formula & symmetry & functional & remark & formation energy [eV/atom] & measured \\
\hline
HgBe$_3$S$_3$Se & R3m & r2SCAN+D3(BJ) & - & -0.9 & - \\
Sc$_2$CuAl & Amm2 & DFT-r2SCAN & - & -0.3 & - \\
NbGe$_2$ & Fddd & rev-vdW-DF2 & - & -0.3 & NbGe2 (P6222): formation enthalpy -20.8 kcal/mol (298 K) \\
Pd$_2$Sn$_3$ & P$\bar{3}$m1 & DFT-r2SCAN & - & -0.3 & - \\
CsRb$_2$Na$_3$As$_2$ & R$\bar{3}$m & SevenNet-l3i5 (machine-learned potential) & - & -0.3 & - \\
Ba$_3$Mg$_2$ & P$\bar{3}$m1 & PET-OMAD-S (machine-learned potential) & - & 0.0 & - \\
Ti$_3$ReNi$_2$ & P4/mmm & r2SCAN+rVV10 & - & -0.4 & - \\
Hg$_2$Cd$_4$SeTe$_5$ & P3m1 & DFT-r2SCAN & - & -0.4 & - \\
trigonal Al$_2$InGaO$_6$ & P$\bar{3}$m1 & r2SCAN+rVV10 & - & -2.6 & - \\
BaAg$_2$SiTe$_3$Se & Cm & DFT-PBEsol & - & -0.5 & - \\
GaSiIO6 & P312 & DFT-r2SCAN & - & -1.3 & - \\
NaLiTe & F-43m & AM05 & - & -0.9 & - \\
YCu$_4$Ga$_2$ & I4/mmm & DFT-r2SCAN & - & -0.3 & - \\
NaNbS$_3$ & Amm2 & optB88-vdW & doubtful: it includes the strain energy of another functional's geometry & -1.0 & - \\
Ru2Co3Ag & P4/mmm & MS2 & doubtful: it includes the strain energy of another functional's geometry & 0.2 & - \\
Ti$_2$TaIr & P4$_2$/mmc & PET-MAD-S 1.6 (machine-learned potential) & - & -0.6 & - \\
SiGe$_5$Sb$_8$ & Cc & DFT-HSE06 & - & 0.2 & - \\
YNiZnSi$_2$ & I$\bar{4}$m2 & mBEEF & - & -0.6 & - \\
W$_4$SiC$_2$P & P$\bar{6}$m2 & DFT-r2SCAN & - & 0.1 & - \\
Cu$_2$In$_2$Sb & P$\bar{3}$m1 & DFT-HSE06 & - & 0.1 & - \\
Zr2PdSi2 & P4/mbm & DFT (LDA) & doubtful: it includes the strain energy of another functional's geometry & -1.0 & - \\
HfSiO4 & F-43m & RPA@r2SCAN & - & -3.2 & HfSiO4 (hafnon (zircon structure), I41/amd): formation enthalpy -2050.6 kJ/mol (298 K, drop solution calorimetry) \\
Ca$_2$N$_2$Se & C2/c & PET-MAD-S 1.6 (machine-learned potential) & - & -1.2 & - \\
Zr$_3$PdPtNiAl$_3$ & P$\bar{6}$ & MACE-MPA-0 (machine-learned potential) & - & -0.8 & - \\